Computed values

Crystal	Functional	ΔHf [eV atom⁻¹]
matlockite-type SrIF	r2SCAN+rVV10	-3.17